DFT results

Q: What does r2SCAN give for a Ga atom (neighbours O at 1.81, 1.82 and 1.85 Å; H at 1.65 Å; nearest metal In at 3.21 Å; 1.65 Å from the defect) at an O vacancy holding one H (charge +1; as H on metal; the missing O was bonded to 2 In and 1 Ga; nearest metals Ga at 1.9 Å, In at 2.1 Å, In at 2.7 Å, In at 3.3 Å and In at 3.5 Å) in amorphous In-Ga oxide (In:Ga = 2:1) (remark: not checked against measurements; a learned potential made the glass; without the cell's charged background, about 0.2 eV higher per unit of positive charge; with the core hole its sign may differ)?
A: The initial-state Ga 1s binding-energy shift (relative to its element's mean in the defect-free film) is 0.21 eV and the initial-state Ga 1s binding-energy shift (relative to the same atom without the defect) is 0.57 eV.

Task: estimate the r2SCAN result for a Ga atom (with a share of the trapped electrons; neighbours O at 1.82, 1.98 and 1.99 Å; nearest metal Ga at 2.42 Å; 1.44 Å from the defect) at an O vacancy (charge 0; the missing O was bonded to 3 Ga; nearest metals Ga at 1.4 Å, Ga at 1.6 Å, Ga at 2.3 Å, In at 3.2 Å and In at 3.7 Å) in amorphous In-Ga-O with In:Ga = 1:2 (remark: not checked against measurements; a learned potential made the glass; includes a lasting rearrangement of the glass; with the core hole its sign may differ).
Answer: initial-state Ga 1s binding-energy shift (relative to its element's mean in the defect-free film) -0.14 eV and initial-state Ga 1s binding-energy shift (relative to the same atom without the defect) 0.05 eV

Task: estimate the r2SCAN result for a Ga atom (bonded to 4 O; 3.26 Å from the defect) at an O vacancy with one H 2.8 Å away (charge -1; as H on metal; the missing O was bonded to 3 In; the metals nearest to the vacant site are In at 1.9 Å, In at 2.0 Å, In at 2.5 Å, In at 3.1 Å and In at 3.2 Å) in amorphous In-Ga-Zn-O (In:Ga:Zn = 4:2:3) (remark: not checked against measurements; a learned potential made the glass; metals trap two of the electrons, and in HSE06 such forms are almost never as stable as charge +1; without the cell's charged background, about 0.2 eV higher per unit of positive charge; with the core hole its sign may differ).
Answer: initial-state Ga 1s binding-energy shift (relative to its element's mean in the defect-free film) 0.16 eV and initial-state Ga 1s binding-energy shift (relative to the same atom without the defect) -0.14 eV

Q: What does r2SCAN give for a Ga atom (bonded to 4 O; 3.21 Å from the defect) at an O vacancy (charge 0; the missing O was bonded to 1 Ga and 2 Zn; nearest metals Ga at 1.5 Å, Zn at 1.5 Å, Zn at 2.1 Å, Ga at 3.2 Å and Zn at 3.4 Å) in amorphous Ga-Zn-O with Ga:Zn = 1:2 (remark: not checked against measurements; a learned potential made the glass; with the core hole its sign may differ)?
A: The initial-state Ga 1s binding-energy shift (relative to its element's mean in the defect-free film) is 0.49 eV and the initial-state Ga 1s binding-energy shift (relative to the same atom without the defect) is 0.02 eV.